Calculated properties

1. tetragonal yttrium magnesium iridium silicide (Y2MgIr3Si4) [P-4m2, #115]: DFT-r2SCAN average Bader charge of Y 1.78 e, average Bader charge of Mg 1.59 e, average Bader charge of Ir -2.36 e, average Bader charge of Si 0.48 e
2. tetragonal Mn-Ru-Pt compound Mn6RuPt [P4/mmm, #123]: DFT-r2SCAN ε″ (interband, 0.5 eV) 27, ε″ (interband, 0.75 eV) 26, ε″ (interband, 1 eV) 26, ε″ (interband, 1.25 eV) 36, ε″ (interband, 1.5 eV) 38, ε″ (interband, 2 eV) 29